Computed values

* aqueous oxidation of the Ge-Ge bond of GeH3-GeH3 (a cluster model of germanium) by H2O2 with F⁻, one-step oxidation by 1 molar preassociated etchant with 3 added explicit waters: ωB97M-V/C-PCM//B3LYP-D4 (remark: this method missed its lab check; ωB97M-V's barriers for Ge and SiGe are far above those from measured etch rates) Gibbs energy barrier at 25 °C (largest rise from the reactants or any minimum reached first) 158.6 kJ/mol, log10 of the Eyring rate per bond in s⁻¹ (25 °C, 1 mol/L of preassociated etchant) -15.0
* aqueous cleavage of the Al-O bond of Al(OH)2(H2O)-OSi(OH)3 (a cluster model of a silicate of Al) by acetic acid, 3 additional explicit water molecules, 1 M etchant, alternative to the lowest pathway found, incoming group binds to the metal first: ωB97M-V/C-PCM//B3LYP-D4 (remark: this method missed its lab check; the metal has fewer neighbors than in many solids, so may react far more easily than its film; the metal may hold too few waters; ωB97M-V's barriers on metals are below measured ones; forms with a further bridge, which can be much lower, were left out) Gibbs energy barrier at 25 °C (largest rise from the reactants or any minimum reached first) 58.8 kJ/mol
* Ge–O bond cleavage in Ge(OH)₃-OGe(OH)₃ (a cluster model of GeO₂) by H₃PO₄ in aqueous solution, cluster-continuum, 1 added explicit waters, etchant at 1 M, addition–elimination via an adduct: LC-ωPBE-D3(BJ)/SMD//B3LYP-D4 (remark: this method missed its lab check) Gibbs energy barrier at 25 °C (largest rise from the reactants or any minimum reached first) 40.9 kJ/mol, log10 of the Eyring rate per bond in s⁻¹ (25 °C, 1 mol/L of etchant) 5.6
* the aqueous cleavage of the Si-N bond of SiF3-NHCH3 (a cluster model of SiCN) by HF2⁻, 3 further explicit waters, etchant at 1 mol/L, an alternative to the lowest path found, associative path: ωB97M-V/SMD//B3LYP-D4 (remark: this method missed its lab check; ωB97M-V's Si-N barriers are far below those from measured etch rates) Gibbs energy barrier at 25 °C (largest rise from the reactants or any minimum reached first) 59.8 kJ/mol
* Hf–O bond cleavage of the Hf(OH)₃–OAl(OH)₂(H₂O) cluster (a doped/mixed HfO₂ model) by HF₂⁻ in water, 3 extra explicit H2O, [etchant] = 1 M, incoming ligand coordinates to the metal first: ωB97M-V/C-PCM//B3LYP-D4 (remark: this method missed its lab check; the metal has fewer neighbors than in many solids, so may react far more easily than its film; the metal may hold too few waters; ωB97M-V's barriers on metals are below measured ones; forms with a further bridge, which can be much lower, were left out) Gibbs energy barrier at 25 °C (largest rise from the reactants or any minimum reached first) 40.7 kJ/mol, log10 of the Eyring rate per bond in s⁻¹ (25 °C, 1 mol/L of etchant) 5.7
* the aqueous cleavage of the Si-O bond of Si(OH)2F-OSiH3 (a cluster model of SiO2) by H3PO4, no further explicit waters, etchant at 1 mol/L, associative path: PBE0-D3(BJ)/SMD//B3LYP-D4 (remark: this method missed its lab check) Gibbs energy barrier at 25 °C (largest rise from the reactants or any minimum reached first) 56.4 kJ/mol, log10 of the Eyring rate per bond in s⁻¹ (25 °C, 1 mol/L of etchant) 2.9
* aqueous oxidation of an edge Si(OH)₂-Si linkage in an H-terminated 10-atom Si cluster that represents the (100) surface, by H₂O₂ in the presence of the F⁻ ion, 3 additional explicit waters, 1 M preassociated etchant, alternative (not the lowest) path, multistep oxidation: ωB97M-V/C-PCM//B3LYP-D4 (remark: this method missed its lab check) Gibbs energy barrier at 25 °C (largest rise from the reactants or any minimum reached first) 58.9 kJ/mol
* oxidative attack of Cl₂ on the Ga–As bond of the Ga(OH)₂(H₂O)–AsH₂ cluster model of GaAs in water, with 3 extra water molecules treated explicitly, 1 mol L⁻¹ etchant, oxidation via a multistep mechanism: ωB97M-V/SMD//B3LYP-D4 (remark: this method missed its lab check; rough, as its top isn't a saddle; the metal has fewer neighbors than in many solids, so may react far more easily than its film; the metal may hold too few waters; ωB97M-V's barriers on metals are below measured ones) Gibbs energy barrier at 25 °C (largest rise from the reactants or any minimum reached first) 9.3 kJ/mol, log10 of the Eyring rate per bond in s⁻¹ (25 °C, 1 mol/L of etchant) 11.2
* In–O bond-breaking reaction between HF₂⁻ and In(OH)₂(H₂O)-OSi(OH)₃ (indium silicate in the cluster approximation) under aqueous conditions, 3 extra explicit H2O, [etchant] = 1 M, incoming ligand coordinates to the metal first: r2SCAN-D4/SMD//B3LYP-D4 (remark: this method missed its lab check; the metal has fewer neighbors than in many solids, so may react far more easily than its film; the metal may hold too few waters; ωB97M-V's barriers on metals are below measured ones; forms with a further bridge, which can be much lower, were left out) Gibbs energy barrier at 25 °C (largest rise from the reactants or any minimum reached first) 32.4 kJ/mol, log10 of the Eyring rate per bond in s⁻¹ (25 °C, 1 mol/L of etchant) 7.1
* aqueous oxidation of the Si-Si bond of SiH(NH2)2-SiH3 (a cluster model of silicon-rich nitride) by HO2⁻, 3 additional explicit water molecules, 1 M etchant, stepwise oxidation, alternative to the lowest pathway found: PBE0-D3(BJ)/SMD//B3LYP-D4 (remark: this method missed its lab check) Gibbs energy barrier at 25 °C (largest rise from the reactants or any minimum reached first) 37.5 kJ/mol
* Si–N bond scission by NH₄⁺/HF₂⁻ in water for the Si(NH₂)(OH)₂-NH₂ cluster model of silicon nitride, associative mechanism, not the lowest pathway located, 3 additional explicit waters, preformed etchant complex at 1 mol/L: r2SCAN-D4/SMD//B3LYP-D4 (remark: this method missed its lab check; ωB97M-V's Si-N barriers are far below those from measured etch rates) Gibbs energy barrier at 25 °C (largest rise from the reactants or any minimum reached first) 27.1 kJ/mol
* oxidation of the Si–Ge bond in SiGe (modeled by the cluster SiH(GeH₃)₂-GeH₃) by H₂O₂ combined with NH₃ in aqueous solution, +3 explicit H2O, [preassociated etchant] = 1 M, stepwise oxidation: ωB97M-V/SMD//B3LYP-D4 (remark: this method missed its lab check; ωB97M-V's barriers for Ge and SiGe are far above those from measured etch rates) Gibbs energy barrier at 25 °C (largest rise from the reactants or any minimum reached first) 83.8 kJ/mol, log10 of the Eyring rate per bond in s⁻¹ (25 °C, 1 mol/L of preassociated etchant) -1.9
* the aqueous oxidation of the Si-Si bond of Si(SiH3)2F-SiH3 (a cluster model of silicon) by H2O2 with NH3, 3 further explicit waters, etchant at 1 mol/L, its parts already together, multistep oxidation: r2SCAN-D4/SMD//B3LYP-D4 (remark: this method missed its lab check) Gibbs energy barrier at 25 °C (largest rise from the reactants or any minimum reached first) 24.5 kJ/mol, log10 of the Eyring rate per bond in s⁻¹ (25 °C, 1 mol/L of preassociated etchant) 8.5
* H₃PO₄-promoted Si–N hydrolysis of the silicon nitride model cluster Si(NH₂)F₂-N(SiH₃)₂ in water, 3 additional explicit water molecules, 1 M etchant, associative pathway, not the lowest path found: ωB97M-V/SMD//B3LYP-D4 (remark: this method missed its lab check; ωB97M-V's Si-N barriers are far below those from measured etch rates) Gibbs energy barrier at 25 °C (largest rise from the reactants or any minimum reached first) 54.6 kJ/mol
* reaction in which HF in water splits the Si–N bond of Si(OH)-NH at one vertex of a Si₄(NH)₆ cage mimicking silicon nitride (all other vertices bearing H), 3 additional explicit water molecules, 1 M etchant, associative pathway, not the lowest path found: PBE0-D3(BJ)/SMD//B3LYP-D4 (remark: this method missed its lab check; ωB97M-V's Si-N barriers are far below those from measured etch rates) Gibbs energy barrier at 25 °C (largest rise from the reactants or any minimum reached first) 29.1 kJ/mol
* oxidation of the Ge–Si bond in SiGe (modeled by the cluster GeH(OH)₂-SiH₃) by H₂O₂ combined with HF in aqueous solution, 3 additional explicit waters, 1 M preassociated etchant, alternative (not the lowest) path, multistep oxidation: r2SCAN-D4/SMD//B3LYP-D4 (remark: this method missed its lab check; ωB97M-V's barriers for Ge and SiGe are far above those from measured etch rates) Gibbs energy barrier at 25 °C (largest rise from the reactants or any minimum reached first) 60.8 kJ/mol
* the aqueous cleavage of the Ge-O bond of Ge(OH)3-OGe(OH)3 (a cluster model of GeO2) by acid hydrolysis with H3O⁺, 6 further explicit waters, etchant at 1 mol/L, associative path: ωB97M-V/SMD//B3LYP-D4 (remark: this method missed its lab check; probably too high, as the hydronium must stay beside the bond) Gibbs energy barrier at 25 °C (largest rise from the reactants or any minimum reached first) 41.8 kJ/mol, log10 of the Eyring rate per bond in s⁻¹ (25 °C, 1 mol/L of etchant) 5.5, log10 of the second-order Eyring rate constant per bond in L mol⁻¹ s⁻¹ (25 °C, dilute limit) 5.5
* the aqueous cleavage of the Si-O bond of Si(OSiH3)2(CH3)-OSiH3 (a cluster model of a low-k organosilicate) by HF with H3O⁺, 3 further explicit waters, etchant at 1 mol/L, its parts already together, a second alternative to the lowest path found, associative path: ωB97M-V/SMD//B3LYP-D4 (remark: this method missed its lab check) Gibbs energy barrier at 25 °C (largest rise from the reactants or any minimum reached first) 85.9 kJ/mol
* aqueous cleavage of the B-O bond of B(OH)F-OSi(OH)3 (a cluster model of borosilicate glass) by F⁻ with NH4⁺, with 3 extra water molecules treated explicitly, 1 mol L⁻¹ preassembled etchant, via an associative pathway: r2SCAN-D4/SMD//B3LYP-D4 (remark: this method missed its lab check; rough, as its top isn't a saddle) Gibbs energy barrier at 25 °C (largest rise from the reactants or any minimum reached first) 70.8 kJ/mol, log10 of the Eyring rate per bond in s⁻¹ (25 °C, 1 mol/L of preassociated etchant) 0.4
* aqueous cleavage of the Ge-Ge bond of GeH3-GeH3 (a cluster model of germanium) by HF2⁻ with NH4⁺, direct mechanism without adduct formation, not the lowest-energy route found, 3 extra explicit waters, 1 mol L⁻¹ pre-associated etchant: ωB97M-V/SMD//B3LYP-D4 (remark: this method missed its lab check; rough, as a constrained structure stands in for a saddle; ωB97M-V's barriers for Ge and SiGe are far above those from measured etch rates) Gibbs energy barrier at 25 °C (largest rise from the reactants or any minimum reached first) 149.3 kJ/mol
* Zn–Te bond cleavage in Zn(OH)(H₂O)₂-TeH (a cluster model of ZnTe) by HF in aqueous solution, 3 extra explicit H2O, [etchant] = 1 M, incoming ligand coordinates to the metal first: PBE0-D3(BJ)/SMD//B3LYP-D4 (remark: this method missed its lab check; a structure keeps a stray imaginary mode; the metal has fewer neighbors than in many solids, so may react far more easily than its film; the metal may hold too few waters; ωB97M-V's barriers on metals are below measured ones) Gibbs energy barrier at 25 °C (largest rise from the reactants or any minimum reached first) 55.3 kJ/mol, log10 of the Eyring rate per bond in s⁻¹ (25 °C, 1 mol/L of etchant) 3.1
* the aqueous cleavage of the Ge-Ge bond of GeH2(GeH3)-GeH3 (a cluster model of germanium) by HF, 2 further explicit waters, etchant at 1 mol/L, direct path with no adduct: r2SCAN-D4/SMD//B3LYP-D4 (remark: this method missed its lab check; ωB97M-V's barriers for Ge and SiGe are far above those from measured etch rates) Gibbs energy barrier at 25 °C (largest rise from the reactants or any minimum reached first) 164.3 kJ/mol, log10 of the Eyring rate per bond in s⁻¹ (25 °C, 1 mol/L of etchant) -16.0
* OH⁻ attack on a ScF₂(H₂O)-NHSc(OH)₂(H₂O) cluster representing ScN with Sc–N bond rupture in aqueous medium, 3 extra explicit H2O, [etchant] = 1 M, hydrolysis pathway: ωB97M-V/SMD//B3LYP-D4 (remark: this method missed its lab check; the metal has fewer neighbors than in many solids, so may react far more easily than its film; the metal may hold too few waters; ωB97M-V's barriers on metals are below measured ones; forms with a further bridge, which can be much lower, were left out) Gibbs energy barrier at 25 °C (largest rise from the reactants or any minimum reached first) 45.1 kJ/mol, log10 of the Eyring rate per bond in s⁻¹ (25 °C, 1 mol/L of etchant) 4.9
* Si-Si scission by HF₂⁻(aq) (Si model cluster: SiH(SiH₃)₂-SiH₃), associative pathway, 4 additional explicit waters, etchant concentration 1 mol/L: PBE0-D3(BJ)/SMD//B3LYP-D4 (remark: this method missed its lab check) Gibbs energy barrier at 25 °C (largest rise from the reactants or any minimum reached first) 129.0 kJ/mol, log10 of the Eyring rate per bond in s⁻¹ (25 °C, 1 mol/L of etchant) -9.8